Computed values

C6H6N2OS2 (P21) / LDA (remark: doubtful: it includes the strain energy of another functional's geometry) / formation energy -0.17 eV/atom
Mg1 Mn7 S4 Se4 (P3m1) / r2SCAN (remark: not the ground state) / formation energy -1.04 eV/atom
Mn2 Te6 Ti1 (C2/m) / rev-vdW-DF2 / formation energy -0.35 eV/atom
Al2 Co1 Cu6 Rh3 (Cm) / HSE06 / formation energy -0.35 eV/atom
Ge2 Nb1 V2 Zr1 (P4mm) / RPA@PBEsol (remark: doubtful: it includes the strain energy of another functional's geometry) / formation energy -0.65 eV/atom
Fe6AlSnC2 (Fm-3m) / PBEsol / formation energy -0.15 eV/atom
Mo1 Ni1 Ru8 Ta2 (P3m1) / SOGGA (remark: doubtful: it includes the strain energy of another functional's geometry) / formation energy 0.11 eV/atom
Al2 Co1 Ir2 Ti2 V1 (I-4) / PBEsol / formation energy -0.65 eV/atom
Cu1 K1 O2 Zn1 (C2/m) / MACE-MPA-0 (machine-learned potential) / formation energy -1.11 eV/atom
O1 Si2 Ti3 (C2/m) / LDA (remark: doubtful: it includes the strain energy of another functional's geometry) / formation energy -1.23 eV/atom
C12H10I2CdN2O4 (P-1) / MS2 (remark: doubtful: it includes the strain energy of another functional's geometry) / formation energy -0.36 eV/atom
Li5 Mg1 Mn3 Ni3 (Imm2) / HSE06 / formation energy 0.13 eV/atom
Co1 Fe1 Sc4 (P4/mmm) / WC (remark: doubtful: it includes the strain energy of another functional's geometry) / formation energy -0.21 eV/atom
Co2Ir2NiAg (Amm2) / PBEsol / formation energy 0.24 eV/atom
Nb3Cu (Pm-3n) / PET-OMat-S (machine-learned potential) / formation energy 0.08 eV/atom
Ag2 Au2 Cu1 (I4mm) / HSE06 / formation energy -0.02 eV/atom
Cu2InGaTe4 (I-42m) / r2SCAN / formation energy -0.36 eV/atom
Mg3 Se5 Te1 Zn3 (P3m1) / LDA (remark: doubtful: it includes the strain energy of another functional's geometry) / formation energy -0.84 eV/atom
Al4 Hf1 Ni2 Pt1 (R3m) / SevenNet-0 (machine-learned potential) / formation energy -0.66 eV/atom
Ba1 Co1 P2 V1 (I-4m2) / LDA (remark: doubtful: it includes the strain energy of another functional's geometry) / formation energy -0.92 eV/atom
Nb1 Sn2 Te8 Ti1 (P3m1) / r2SCAN+D3(BJ) / formation energy -0.36 eV/atom
W1 Zn6 (Fm-3m) / PET-OMAD-S (machine-learned potential) / formation energy 0.05 eV/atom
In2AsPS6 (Pmmn) / PBEsol / formation energy -0.15 eV/atom
S2 Se2 Sn1 Ti1 (Cm) / r2SCAN+D3(BJ) / formation energy -0.91 eV/atom
Ni4 Sn3 Ti1 (I4/mmm) / BEEF-vdW / formation energy -0.21 eV/atom
Cd2 Mg1 Te6 Zn3 (Pmm2) / SCAN+rVV10 (remark: doubtful: it includes the strain energy of another functional's geometry) / formation energy -0.51 eV/atom
Ba1 Pb2 Rh3 (P6/mmm) / rev-vdW-DF2 (remark: doubtful: it includes the strain energy of another functional's geometry) / formation energy 0.08 eV/atom
calcium thioaluminate (I4/m) / mBEEF (remark: doubtful: it includes the strain energy of another functional's geometry) / formation energy -1.56 eV/atom
Nb5Au (C2/m) / PET-MAD-S 1.6 (machine-learned potential) / formation energy -0.07 eV/atom
Ga4 Mn3 (Immm) / MACE-MPA-0 (machine-learned potential) / formation energy -0.06 eV/atom
Al5 Cu4 In3 Ru2 (C2) / PBEsol / formation energy -0.15 eV/atom
InAlPSb (Pmc21) / PET-OMAD-S (machine-learned potential) / formation energy -0.19 eV/atom